Calculations on a defect pair of a Si self-interstitial and a substitutional Au impurity in silicon-I (charge state -1) with DFT-r2SCAN (remark: such values missed their lab check; one k-point can split like atoms by about 0.3 eV; the frozen core may make Si's shifts 10 to 20% too large) yield a Si 2p initial-state CLS (binding-energy scale, perfect-crystal reference) of one atom at a distance of 1.2 Å from the defect centre of 0.00 eV, an initial-state Si 2p core-level binding-energy shift relative to the perfect crystal, averaged over 3 atoms 2.3 Å from the defect center of -0.19 eV, an initial-state Si 2p core-level binding-energy shift relative to the perfect crystal, averaged over 3 atoms 3.3 Å from the defect center of -0.13 eV, a Si 2p initial-state CLS (binding-energy scale, perfect-crystal reference) of one atom at a distance of 3.5 Å from the defect centre of -0.88 eV, a Si 2p BE(defective) − BE(pristine), initial state only, 2-atom mean for the lower-valued of 2 kinds of site at 3.9 Å from the defect centre of -0.21 eV and an initial-state Si 2p core-level binding energy shift relative to the pristine crystal, averaged over 3 atoms at 3.9 Å from the defect center (higher value of 2 inequivalent site types at that distance) of -0.11 eV.